| Crystal | Theory | Work per unit area to separate the interface into two free surfaces [J m⁻²] | Minimum interfacial distance [Å] | Interface dipole [eV] |
|---|---|---|---|---|
| PtO2(110)/BaTe(100) interface | r2SCAN+rVV10 | 1.64 | 2.38 | 3.56 |